Simulation summary

## AlN(0001), with NH2 on three in four of the top Al atoms and NH3 on the rest, carrying the product of Ru(C6H6)(chd) → Ru(C6H6)* + chd, H2 adsorbed, cell footprint 1.00 nm²
optB88-vdW//r2SCAN+rVV10 results
remark: not checked against measurements; its electronic state is in doubt; the polar slab has an unscreened field; the precursor's own reaction is doubtful; the reference surface relaxed to a lower form
molecular adsorption energy, E(surface + molecule) − E(surface) − E(molecule): -0.09 eV

## Mo(110) + (2×1)-O(3-fold hollow) at θ = 1/2, reaction [C6H6N]* + Hf(NMe2)4 → NMe2* + [C6H6N]Hf(NMe2)3 (Hf(NMe2)4 = tetrakis(dimethylamido)hafnium) at a full inhibitor layer of aniline (bound by aniline → C6H6N* + ½ H2; 3.9 per nm²), cell footprint 1.82 nm²
r2SCAN+rVV10 results
remark: not checked against measurements; from a constrained structure, not a true saddle
transition-state energy relative to the separated reactants: 2.90 eV
ΔE‡ (from the adsorbed state): 3.71 eV

## amorphous HfO2 with 6.7 OH per nm², Hf(NO3)4 adsorbed on a full inhibitor layer of (dimethylamino)trimethylsilane (bound by SiMe3(NMe2) + H* → SiC3H9* + C2H7N; 2.5 per nm²), 1.19 nm² cell
HSE06-D3(BJ)//r2SCAN+rVV10 results
remark: not checked against measurements; it binds more strongly between the inhibitors; one patch of a glass that a learned potential made
molecular adsorption energy, E(surface + molecule) − E(surface) − E(molecule): -0.69 eV

## non-crystalline SiO2 with 4.1 surface OH groups per square nanometer, bis(ethylcyclopentadienyl)ruthenium adsorbed on a full inhibitor layer of (dimethylamino)dimethyl(3,3,3-trifluoropropyl)silane (bound by SiMe2(C2H4CF3)(NMe2) + H* → SiC5H10F3* + C2H7N; 2.1 per nm²), cell footprint 1.45 nm²
rev-vdW-DF2//r2SCAN+rVV10 results
remark: not checked against measurements; one patch of a glass that a learned potential made; the slab has a lower form
molecular adsorption energy, E(surface + molecule) − E(surface) − E(molecule): -0.68 eV

## bare (100) face of TiN, (ethylcyclopentadienyl)(pyrrolyl)ruthenium adsorbed on a full inhibitor layer of aniline (bound by aniline → C6H6N* + ½ H2; 4.5 per nm²), less one molecule per cell,, cell footprint 1.78 nm²
r2SCAN+rVV10 results
closest-contact distance r_min from adsorbate H to inhibitor H: 2.19 Å
vertical position of the precursor's Ru atom relative to the topmost non-hydrogen atom of the unperturbed layer, positive above: 2.8 Å
net Bader charge of the adsorbed molecule: 0.00 e

## bare Cu(110), reaction MoCl5 → MoCl4* + Cl*, 1.08 nm² cell
RPBE//r2SCAN+rVV10 results
remark: r2SCAN+rVV10 missed its lab check on barriers; the saddle may be that of another motion
ΔE‡ (from the adsorbed state): 0.29 eV
transition-state energy relative to the separated reactants: -1.89 eV

## bare Ru(0001), reaction Ru(EtCp)2 → C14H17Ru* + H* (by C-H scission; Ru(EtCp)2 = bis(ethylcyclopentadienyl)ruthenium) at a full inhibitor layer of phenol (bound by phenol → C6H5O* + ½ H2; 2.5 per nm²), less one molecule per cell,, 1.57 nm² cell
rev-vdW-DF2//r2SCAN+rVV10 results
remark: not checked against measurements
reaction energy to the adsorbed products, relative to the separated reactants: -1.32 eV

## clean (110) facet of W, HfCl4 adsorbed on a full inhibitor layer of phenylphosphonic acid (bound by PhPO3H2 → PC6H6O3* + ½ H2; 2.0 per nm²), less one molecule per cell,, 1.48 nm² supercell, gas pressure 10 Pa
transition-state theory on optB88-vdW//r2SCAN+rVV10 results
remark: not checked against measurements; with estimated vibrations
log10 of the equilibrium fractional coverage by the intact molecule at 250 °C, ignoring reactions: 0.0

## distorted bare cubic TaN(100) surface, reaction [C5H4N]* + MoO2Cl2 → Cl* + [C5H4N]MoO2Cl* at a full inhibitor layer of pyridine (bound by pyridine → C5H4N* + ½ H2; 5.2 per nm²), cell footprint 1.54 nm²
optB88-vdW//r2SCAN+rVV10 results
remark: not checked against measurements; the ideal slab's distortion is peculiar to this cell; the reference layer relaxed to a lower form
reaction energy to the adsorbed products, relative to the separated reactants: 1.72 eV

## amorphous RuO2 film on Ru(0001) bearing 3.8 OH/nm² (model of the native oxide on Ru), reaction Ru(chd)(CO)3 → RuC9H8O3* (in which its C bonds to the surface's O; Ru(chd)(CO)3 = tricarbonyl(1,3-cyclohexadiene)ruthenium), cell footprint 1.57 nm²
r2SCAN+rVV10 results
remark: this method missed its lab check on barriers; a lower, reacted state exists; one patch of a glass that a learned potential made
ΔE‡ (from the adsorbed state): 0.36 eV

## (2×1)-reconstructed Si(100) with each dimer capped by one NH2 and one H (NH2 groups all on the same side of the row), tetrakis(dimethylamido)hafnium adsorbed on a full inhibitor layer of butanethiol (bound by BuSH + NH2* → C4H9S* + NH3; 3.4 per nm²), cell footprint 1.18 nm²
transition-state theory on HSE06-D3(BJ)//r2SCAN+rVV10 results
remark: not checked against measurements; with estimated vibrations
decadic logarithm of the molecular desorption rate constant in s⁻¹ at 150 °C: 12.2

## 4H-SiC(0001) slab with every top-layer silicon atom terminated by one hydrogen atom, tricarbonyl(2,3-dimethylbutadiene)ruthenium adsorbed, cell footprint 0.98 nm²
HSE06-D3(BJ)//r2SCAN+rVV10 results
remark: not checked against measurements; on the hexagonally stacked one of this polytype's two terraces
molecular adsorption energy, E(surface + molecule) − E(surface) − E(molecule): -0.58 eV

## non-crystalline Al2O3 with 7.2 surface OH groups per square nanometer, reaction O-H* + Hf(OiPr)4 → O-Hf(OiPr)3* + iPrOH (Hf(OiPr)4 = tetraisopropoxohafnium), cell footprint 2.22 nm²
optB88-vdW//r2SCAN+rVV10 results
remark: r2SCAN+rVV10 missed its lab check on barriers; a lower path may exist; includes a surface proton's move; one patch of a glass that a learned potential made; the slab has a lower form
ΔE‡ (from the adsorbed state): 0.38 eV

## clean (0001) facet of Co, HfCl4 adsorbed on a full inhibitor layer of trimethoxy(propyl)silane (bound by Si(nPr)(OMe)3 → SiC6H15O3* + ½ H2; 1.4 per nm²), less one molecule per cell,, cell footprint 1.47 nm²
transition-state theory on rev-vdW-DF2//r2SCAN+rVV10 results
remark: not checked against measurements; the inhibitors move aside, over an unknown barrier; with estimated vibrations
activation energy of non-dissociative desorption at 250 °C (Arrhenius): 2.05 eV
decadic logarithm of the molecular desorption rate constant in s⁻¹ at 150 °C: -6.9
decadic logarithm of the molecular desorption rate constant in s⁻¹ at 250 °C: -2.2
decadic logarithm of the molecular desorption rate constant in s⁻¹ at 350 °C: 0.9